Compound	System	Functional	Remark	Result
gas-phase ion-pair formation e⁻ + ZnCl(iPr-amd) → ZnCl⁻ + iPr-amd⁺ (rearranged) + e⁻	iPr-amd: N,N'-diisopropylacetamidinato	r2SCAN-D4//ωB97X-D3(BJ)	not checked against measurements	thermochemical threshold energy at 0 K 7.26 eV
amorphous In-Zn mixed oxide with a molar In-to-Zn ratio of 1:3	O atom (bonded to 1 In and 3 Zn; 2.97 Å from the defect) at interstitial H (charge +1; as a hydroxyl; nearest metals Zn at 2.3 Å, Zn at 2.4 Å, Zn at 2.4 Å, Zn at 2.6 Å and Zn at 2.6 Å)	r²SCAN	such values missed their lab check; a learned potential made the glass	quadrupole coupling C_Q of ¹⁷O 3.41 MHz; field-gradient asymmetry η 0.70